DFT results

LAK on r2SCAN+rVV10 geometries predicts that hexagonal 2H-MoS2 (P63/mmc) with S sites 1% occupied by Te (3.7×10²⁰ dopants/cm³) (bulk layered crystal, periodic array of neutral dopants, at the undoped r2SCAN+rVV10 lattice, no spin-orbit coupling) (remark: the same calculation in HSE06 missed its lab check) has a computed change in the gap between the host-like VBM and CBM on doping of -0.016 eV. LAK on r2SCAN+rVV10 geometries gives hexagonal 2H-MoTe2 (P63/mmc) with Te sites 1% occupied by As (2.6×10²⁰ dopants/cm³) (bulk layered crystal, periodic array of neutral dopants, at the undoped r2SCAN+rVV10 lattice, no spin-orbit coupling) (remark: the same calculation in HSE06 missed its lab check) a computed change in the gap between the host-like VBM and CBM on doping of -0.051 eV. HSE06 on r2SCAN geometries gives anatase TiO2:H (I41/amd) with H_O on 3.12% of O sites, 1.8×10²¹ cm⁻³ (periodic array of neutral dopants, at the undoped r2SCAN lattice, no spin-orbit coupling) (remark: this method missed its lab check) a computed change in the gap between the host-like VBM and CBM on doping of 0.027 eV. TASK on r2SCAN geometries gives Si3Ge (P-4m2) doped with tin to 1.9×10²⁰ cm⁻³ (0.521% of the silicon sites) (ordered alloy, periodic array of neutral dopants, site beside 2 Si and 2 Ge, at the undoped r2SCAN lattice, site symmetry mm2, no spin-orbit coupling) (remark: the same calculation in HSE06 missed its lab check; another form is close in energy, and other methods may prefer it) a computed change in the gap between the host-like VBM and CBM on doping of -0.009 eV.